| Formula | Space group | System | Method | Remark | Result |
|---|---|---|---|---|---|
| bare rutile GeO2(110) | - | recoil ejection of O from the surface, T = 0 K, cell area A = 1.07 nm², outward recoil ⊥ surface, outermost O bound to 2 substrate Ge atoms | PBEsol on r2SCAN geometries | not checked against measurements | ΔE for removal of neutral O to infinity (all atoms frozen) 6.60 eV |
| aqueous-phase scission of the silicon–germanium bond in SiH₃-GeH₃ (a molecular model for SiGe) by the F⁻ ion | - | microsolvated by 3 extra waters, 1 mol/L etchant, associative route | PBE0-D3(BJ)/SMD//B3LYP-D4 | this method missed its lab check | G_rel of the product complex (25 °C, reference: infinitely separated reactants) -6.8 kJ mol⁻¹ |
| gas-phase reaction Hf(N(CH3)2)3Cp → Hf(CH3NCH2)(N(CH3)2)Cp + HN(CH3)2 | - | - | PBE0-D3(BJ) | - | transition-state imaginary frequency, given as a positive number 1366 cm⁻¹; r(C···H) of the scissile bond in the transition structure 1.519 angstrom; r(Hf···N) of the scissile bond in the transition structure 2.231 angstrom; d(N–H) at the transition state for the incipient bond 1.281 angstrom |
| adsorbed SiClOCH(CH₂N(CH₃)₂)(CH₃) on the Si-terminated NiSi₂(111) surface | - | - | rev-vdW-DF2 | this method missed its lab check | formation energy (against CH4(g), NH3(g), H2O(g), SiH4(g), HCl(g) and H2(g)) 1.97 eV |
| SiO2 on Si(111) | - | Si dangling bond (backed by three Si, a centre of the Pb family) near the interface, 1.1 Å into the Si from interface 1 | HISS | one site in one model; shallow levels aren't counted | most stable defect charge state with the Fermi energy at the top of the silicon valence band 1 e; stable charge state at the Si CBM -1 e |
| In-Ga-O in the amorphous phase (In:Ga at. ratio 3:1) | - | H atom (neighbours Ga at 1.61 Å (which has 3 O), In at 1.87 Å (4 O); nearest O at 2.70 and 2.80 Å) at an O vacancy holding two H (charge +2; as one H on metal and a hydroxyl; the missing O was bonded to 1 In and 2 Ga; nearest metals In at 1.8 Å, Ga at 1.8 Å, Ga at 2.7 Å, Ga at 2.9 Å and Ga at 3.5 Å) | r²SCAN | such values missed their lab check, which had only other elements; a learned potential made the glass | C_Q (e²qQ/h) of ²H 0.099 MHz; EFG tensor asymmetry 0.14 |
| O vacancy with added NH near the interface of amorphous SiO₂ on amorphous InGaZnO₄ | - | a-InGaZnO₄ side of interface 1, d = 1.3 Å | HSE06 | one site in one model; the passivant doesn't stay bonded at the defect; this method missed its lab check | isotropic part of the 14N hyperfine tensor at the atom with the largest spin, charge state +3 30.5 MHz |
| gaseous GeBr3 | - | name: tribromogermyl radical | ωB97X-D3(BJ) | - | centre-to-ligand Ge–Br distance 2.293 angstrom; ∠Br–Ge–Br 109 ° |
| one HF molecule on free-standing single-layer graphene with one O-substituted nanopore (six C atoms of one ring removed, 6 edge C → O) | - | - | rev-vdW-DF2 on r2SCAN+rVV10 geometries | r2SCAN+rVV10 missed its lab check on the few such cases measured | physisorption binding energy Eb (negative for a bound state) -0.265 eV |
| the first transition state in the aqueous cleavage of the Zn-O bond of Zn(OH)(H2O)2-OZn(OH)(H2O)2 (a cluster model of an oxide of In, Ga, Zn or Sn, such as IGZO or ITO) by H2O2 (keeping its O-O bond) | - | 3 further explicit waters, etchant at 1 mol/L, a path on which the metal first binds the new group; at this point: Zn-O forms and 2 H transfers | ωB97M-V/SMD//B3LYP-D4 | - | WBI of the Zn–O bond to the leaving group 0.16; IAO charge on the central Zn atom 1.54 e; intrinsic atomic orbital (IAO) charge of the departing oxygen -1.10 e; Wiberg bond index of the forming Zn–O bond 0.10 |
| dissociation of adsorbed Ta(NH)F₅ to adsorbed TaF₅ and NH on N-terminated ε-TaN(10-11) | - | - | optB88-vdW//rev-vdW-DF2 | this method puts whole depositions too far uphill | energy of reaction with all species adsorbed separately -0.61 eV |
| bare Ru(0001) | - | tricarbonyl(1,3-cyclohexadiene)ruthenium adsorbed on a full inhibitor layer of (dimethylamino)trimethylsilane (bound by SiMe3(NMe2) → SiC5H14N* + ½ H2; 1.9 per nm²), less one molecule per cell,, 1.57 nm² cell | r2SCAN+rVV10 | the inhibitors move aside, over an unknown barrier | closest approach of the molecule's C to any surface Ru atom 1.92 angstrom; vertical position of the precursor's Ru atom relative to the topmost non-hydrogen atom of the unperturbed layer, positive above -2.2 angstrom; q_Bader of the adsorbed molecule -1.50 e |
| 8-cation-layer free-standing (100) slab of NaCl-type MgO (Fm-3m) | - | 2×2 cell, with 1 × (3 O replaced by 2 N) on each face per 35 Å² cell | r2SCAN+rVV10 | the same calculation in HSE06 missed its lab check; the k-mesh can miss a band edge | ionization energy from the bulk VBM averaged over both surfaces 6.62 eV |
| N substitutional at the Se site of freestanding single-layer 1T-HfSe₂ | - | - | r2SCAN+rVV10 | depends on the cell's size; not checked against measurements | neutral defect formation energy referenced to N₂ gas and solid Se 0.54 eV |
| monoclinic HfO₂ | P2₁/c | v_O–Sn_Hf center, charge -1, spin 1/2, on the O site with 3 Hf at a mean 2.08 Å, about C1 symmetry, nucleus: Hf with 6 O at 2.03 to 2.24 Å, 3.0 Å from the atom with the most spin | DD-PBE0 on HSE06 geometries | - | integrated spin magnetization in the atom's Voronoi volume 0.128 electrons |
| fluorine incorporated in place of oxygen in a low-density amorphous InGaZnO₄ network (mass density 4.75 g/cm³) | - | Fermi level at the conduction band edge, reference states ½F₂ and ½O₂, oxygen site with original nearest neighbors Ga (1.80 Å) and Zn (1.91, 2.10 Å) | HSE06 (relaxed in HSE06) | a learned potential made the glass; not checked against measurements; one site in one model | formation energy at charge +1 -0.59 eV; formation energy at charge -1 0.26 eV |
| breakup of the free Re(OH)⁺ cation into a neutral Re atom and the fragment ion OH⁺ | - | - | ωB97M-V//ωB97X-D3(BJ) | not checked against measurements; includes a large, rough spin-orbit shift | dissociation energy D_0 8.58 eV |
| amorphous indium gallium zinc oxide with an atomic ratio of In:Ga:Zn = 1:3:6 | - | O atom (neighbours Zn at 1.90 Å (which has 3 O), Ga at 1.93 Å (4 O), Zn at 1.95 Å (4 O), Zn at 2.21 Å (4 O); 2.63 Å from the defect) at an O vacancy holding one H (charge +1; as H on metal; the missing O was bonded to 1 Ga and 3 Zn; nearest metals Ga at 1.7 Å, Zn at 2.1 Å, Zn at 2.4 Å, Zn at 2.8 Å and Zn at 3.3 Å) | r²SCAN | not checked against measurements; a learned potential made the glass; without the cell's charged background, about 0.2 eV higher per unit of positive charge; with the core hole its sign may differ | initial-state O 1s core-level binding energy shift relative to the O average in the defect-free film 0.37 eV; initial-state ΔBE(O 1s) vs. the same atom without the defect 0.54 eV |
| Pca2_1 Hf₀.₅Zr₀.₅O₂ (001) slab in vacuum (6 cation layers) | - | polar axis: c, cation order: alternating Hf/Zr planes, H₂O uptake per face: 4 per 26 Å² cell, face labels: by as-cut polarization | HSE06 on r2SCAN+rVV10 geometries | the same calculation in r2SCAN+rVV10 missed its lab check; the film left that phase as it relaxed, and what it became depends on the search; rough, as the bare film leaves this phase | E_ads per H₂O on the clean slab (negative if exothermic) -0.920 eV |
| gaseous SnMe3(OSiMe3)⁻ | - | doublet, anion of: trimethyl(trimethylsiloxo)tin | ωB97X-D3(BJ) | the ion is at best metastable | zero point energy (ZPE) 5.992 eV |
| monoclinic ZrO2 | P21/c | interstitial H, charge +1, C1 symmetry, local vibrational mode: the 2nd highest of 2, a bend or wag of H across its bond to O | r²SCAN | - | harmonic wavenumber 931 cm⁻¹; harmonic frequency ω with an O atom 0.98 Å away from the defect's H labeled as ¹⁸O instead of ¹⁶O 928 cm⁻¹ |
| one adsorbed P atom on the bare (110) surface of InP | - | - | transition-state theory on rev-vdW-DF2 with r2SCAN+rVV10's prefactor | the same calculation in r2SCAN+rVV10 missed its lab check on barriers | Γ_hop per path in the second easiest direction at 25 °C 0.026 s⁻¹; Γ_hop per path in the second easiest direction at 100 °C 22 s⁻¹; Γ_hop per path in the second easiest direction at 250 °C 50000 s⁻¹; Γ_hop per path in the second easiest direction at 400 °C 3.6e+06 s⁻¹ |
| the reaction CO2* → CO* + O* on Ir(111) precovered with 5.8 O per nm² | - | 1.03 nm² cell | rev-vdW-DF2 | this method missed its lab check on clean surfaces' barriers; the barrier may be too high, as the path starts above the reactants' lowest state | activation energy from the adsorbed reactant 0.90 eV; reverse activation barrier from the separately adsorbed products 1.15 eV; transition-state energy referenced to the vapor-phase reactant 0.65 eV; ΔEa,app (covered − clean), with gas-phase reference states 0.34 eV |
| β-Si3N4(0001) with 6.0 OH and 6.0 NH per nm² | - | reaction O-[C3H9Si]* + Ru(EtCp)2 → O-Ru(EtCp)* + [C3H9Si]EtCp (Ru(EtCp)2 = bis(ethylcyclopentadienyl)ruthenium) at a full inhibitor layer of (dimethylamino)trimethylsilane (bound by SiMe3(NMe2) + H* → SiC3H9* + C2H7N; 2.0 per nm²), less one molecule per cell,, 1.50 nm² cell, gas at 10 Pa | transition-state theory on r2SCAN+rVV10 | not checked against measurements; from a constrained structure, not a true saddle; the slab has a lower form; with estimated vibrations | lg(A/s⁻¹) for the forward reaction of the adsorbed reactant, T = 250 °C 13.2; log10 of the surface reaction rate constant relative to the adsorbed state, k in s⁻¹, T = 250 °C -42.5 |